Calculated properties

| Crystal | Case | Theory | Remark | E_sol (NH3 in, H2O out) [eV per N] | Doping-induced change in the vacuum level difference (dopant-side surface minus opposite surface) [eV] |
|---|---|---|---|---|---|
| free-standing ZrO2 slab (parent phase: monoclinic P21/c, orientation: (001), cation layers: 6) | 2×1 surface cell, unpassivated, 2 N substituting O plus 1 O vacancy per 54 Å² cell, dopants in the outermost cation layer | r2SCAN+rVV10 | not checked against measurements | 2.673 | -0.71 |